Calculated properties

Q: What does r²SCAN+rVV10 and r²SCAN give for GaSiPS [P3m1, No. 156]?
A: The mean polar LO phonon energy is 45 meV.

Task: estimate the r²SCAN+rVV10 and r²SCAN result for SrLaAsS [R3m, No. 160].
Answer: mean polar LO phonon energy 30 meV

Q: What does r²SCAN+rVV10 and r²SCAN give for KLaTe2 [R-3m, No. 166]?
A: The mean polar LO phonon energy is 20 meV.

Q: What does r²SCAN give for CuInHfSe2S [Cmcm, No. 63]?
A: The mean polar LO phonon energy is 19 meV.

Q: What does r²SCAN+rVV10 and r²SCAN give for CsNdS2 [R-3m, No. 166]?
A: The mean polar LO phonon energy is 33 meV.

Q: What does r²SCAN give for MgGa2SiN4 [I-42m, No. 121]?
A: The mean polar LO phonon energy is 96 meV.

Q: What does r²SCAN give for Ba2VO3(PO4) [Cm]?
A: The mean polar LO phonon energy is 44 meV.

Task: estimate the r²SCAN result for Ag2ZnIn2S5 [Cm, No. 8].
Answer: mean polar LO phonon energy 35 meV

Q: What does r²SCAN+rVV10 and r²SCAN give for AgInGeSe4 [I-4, No. 82]?
A: The mean polar LO phonon energy is 20 meV.

Q: What does r²SCAN+rVV10 and r²SCAN give for Mg3Al2Se6 [R3, No. 146]?
A: The mean polar LO phonon energy is 39 meV.

Q: What does r²SCAN give for ScTaO4 [P2_1/c, No. 14]?
A: The mean polar LO phonon energy is 77 meV.

Q: What does r²SCAN give for Mg2ZnBN3 [P6_3/mmc, No. 194]?
A: The mean polar LO phonon energy is 72 meV.

Q: What does r²SCAN give for Ba2SnO2Se2 [I4/mmm]?
A: The mean polar LO phonon energy is 37 meV.

Task: estimate the r²SCAN result for GaAsO3 [Cm, No. 8].
Answer: mean polar LO phonon energy 72 meV

Q: What does r²SCAN give for 6H-ZnSe?
A: The mean polar LO phonon energy is 31 meV.

Task: estimate the r²SCAN result for cubic BN.
Answer: mean polar LO phonon energy 161 meV

Q: What does r²SCAN give for B [Pnnm]?
A: The mean polar LO phonon energy is 52 meV.

Task: estimate the r²SCAN result for NaBeAs [P63/mmc].
Answer: mean polar LO phonon energy 31 meV

Task: estimate the r²SCAN result for Cu3TaTeS3 [R3m, No. 160].
Answer: mean polar LO phonon energy 42 meV

Q: What does r²SCAN give for CaMg2CrN4 [Pmn21]?
A: The mean polar LO phonon energy is 76 meV.

Task: estimate the r²SCAN result for Sr3Mo2N6 [Imm2, No. 44].
Answer: mean polar LO phonon energy 61 meV

Task: estimate the r²SCAN+rVV10 and r²SCAN result for SnGe7Te8 [R3m, No. 160].
Answer: mean polar LO phonon energy 18 meV

Q: What does r²SCAN+rVV10 and r²SCAN give for KNdS2 [R-3m, No. 166]?
A: The mean polar LO phonon energy is 35 meV.

Q: What does r²SCAN give for Ba4Ir3TaO12 [R-3m, No. 166]?
A: The mean polar LO phonon energy is 48 meV.